Computed values

At the EAM (force field) level, AlCuCo [P3m1] (remark: doubtful: it relaxed to a cell whose proportions differ from the given one's by over 8%) shows an arithmetic mean of the Voigt and Reuss shear moduli of 30.16 GPa, a Hill Young's modulus EH of 80.68 GPa, a C11 of 133.7 GPa, a C12 of 60.79 GPa, a C13 of 49.47 GPa and a C33 of 159.0 GPa.

At the GGA-PBEsol level, ordered Sc0.75In0.25N [P4/mmm] shows an arithmetic mean of the Voigt and Reuss shear moduli of 139.2 GPa, a Hill Young's modulus EH of 339.9 GPa, a C11 of 410.2 GPa, a C12 of 88.49 GPa and a C13 of 118.8 GPa.

According to PET-OMAD-S+D3(BJ) (machine-learned potential), Al3Se2S [Cm] has an arithmetic mean of the Voigt and Reuss shear moduli of 21.71 GPa and a Hill Young's modulus EH of 54.66 GPa.

At the MACE-MPA-0 (machine-learned potential) level, Ba2ZrFeO6 [Fm-3m] shows an arithmetic mean of the Voigt and Reuss shear moduli of 43.70 GPa, a Hill Young's modulus EH of 116.5 GPa, a C11 of 146.5 GPa, a C12 of 100.8 GPa, a C44 of 67.31 GPa and a Poisson's ratio from the Hill-averaged bulk and shear moduli of 0.333.

At the MACE-MPA-0 (machine-learned potential) level, SrPBr [I4mm] shows an arithmetic mean of the Voigt and Reuss shear moduli of 10.83 GPa, a Hill Young's modulus EH of 26.55 GPa, a C11 of 60.86 GPa, a C12 of 22.17 GPa, a C13 of 0.37 GPa and a C33 of 16.19 GPa.

At the MACE-MPA-0 (machine-learned potential) level, AuPO2 [R-3m] shows an arithmetic mean of the Voigt and Reuss shear moduli of 25.74 GPa, a Hill Young's modulus EH of 70.81 GPa, a C11 of 108.2 GPa, a C12 of 63.14 GPa, a C13 of 87.75 GPa and a C33 of 241.7 GPa.

According to PET-OMat-S (machine-learned potential), Cd4SrBaSi4 [Cm] has an arithmetic mean of the Voigt and Reuss shear moduli of 19.44 GPa, a Hill Young's modulus EH of 51.67 GPa, a Poisson's ratio from the Hill-averaged bulk and shear moduli of 0.329, a longitudinal sound velocity vl (polycrystalline) of 3.739 km/s, a transverse elastic wave velocity in the polycrystal of 1.889 km/s and a Debye temperature from elastic constants of 218.6 K.

At the r2SCAN+D4 level, zincblende beryllium sulfide [F-43m] shows an arithmetic mean of the Voigt and Reuss shear moduli of 70.06 GPa, a Hill Young's modulus EH of 170.5 GPa, a C11 of 166.9 GPa, a C12 of 66.96 GPa and a C44 of 87.85 GPa.